Within DFT-PBEsol, L11 PdPt is found to have a N(E) within ~0.2 eV of E_F of 1.946 states/eV per atom and an average electron speed at the Fermi level of 3.330 10⁵ m/s.
Within r2SCAN+rVV10, NiO4Sc2 in I4/mmm, no. 139 is found to have a N(E) within ~0.2 eV of E_F of 0.093 states/eV per atom, a near-E_F spin polarization of -3.20 % and a largest on-site spin moment of 1.580 μ_B.
GaInSb2 in R-3m, no. 166 was studied in DFT (r2SCAN), where its N(E) within ~0.2 eV of E_F equals 0.555 states/eV per atom and its average electron speed at the Fermi level equals 9.113 10⁵ m/s.
Within DFT (LDA), IrTe2 (iridium ditelluride) in P-3m1, no. 164 (+3% biaxial strain in (0001), no Poisson relaxation) is found to have a N(E) within ~0.2 eV of E_F of 0.642 states/eV per atom and an average electron speed at the Fermi level of 5.213 10⁵ m/s.
Ni2Pd3PtSi3 in Amm2, no. 38 (ε_[001] = -1%, uniaxial) was studied in optB88-vdW, where its N(E) within ~0.2 eV of E_F equals 0.216 states/eV per atom.
Within DFT-PBEsol, L12 yttrium trialuminide in Pm-3m, no. 221 is found to have a N(E) within ~0.2 eV of E_F of 0.307 states/eV per atom, an average electron speed at the Fermi level of 7.902 10⁵ m/s, a G_VRH of 65.53 GPa, a Hill Young's modulus E_H of 154.8 GPa, an elastic modulus C11 of 164.7 GPa and an elastic modulus C12 of 39.11 GPa.
Within SCAN, C2InLu6Zn in P4/mmm, no. 123 is found to have a N(E) within ~0.2 eV of E_F of 0.631 states/eV per atom.
NiAl (nickel monoaluminide) in C2/m, no. 12 (biaxial ε_∥ = +1%, (010) plane) was studied in LDA (VWN), where its N(E) within ~0.2 eV of E_F equals 0.519 states/eV per atom.
IrPd2Si4Ti in Pm, no. 6 (biaxial ε_∥ = -2%, (001) plane) was studied in DFT (LDA), where its N(E) within ~0.2 eV of E_F equals 0.299 states/eV per atom.
CHfNNb in P3m1, no. 156 (same cell size and shape as TaNbCN) was studied in DFT-PBE, where its N(E) within ~0.2 eV of E_F equals 0.630 states/eV per atom and its average electron speed at the Fermi level equals 3.092 10⁵ m/s.
NiAs-type MoN in P63/mmc (+2% uniaxial strain along [1-100]) was studied in rSCAN, where its N(E) within ~0.2 eV of E_F equals 0.445 states/eV per atom and its average electron speed at the Fermi level equals 7.189 10⁵ m/s.
CrB-type tungsten monoboride was studied in DFT (r2SCAN), where its N(E) within ~0.2 eV of E_F equals 0.374 states/eV per atom, its average electron speed at the Fermi level equals 6.986 10⁵ m/s and its T_m equals 2697 K. In the lab, it shows a melting point of 2665 °C (β, orthorhombic).
Within DFT (LDA), Au8S in F-43m, no. 216 (at 6 GPa) is found to have a N(E) within ~0.2 eV of E_F of 0.138 states/eV per atom.
Within DFT-PBEsol, gamma''-iron mononitride is found to have a N(E) within ~0.2 eV of E_F of 0.627 states/eV per atom and an average electron speed at the Fermi level of 3.787 10⁵ m/s.
CdSnTe2 in P-6m2, no. 187 was studied in optB88-vdW, where its N(E) within ~0.2 eV of E_F equals 0.342 states/eV per atom.
Within LDA (VWN), AgAlCu in P3m1, no. 156 is found to have a N(E) within ~0.2 eV of E_F of 0.308 states/eV per atom and an average electron speed at the Fermi level of 9.331 10⁵ m/s.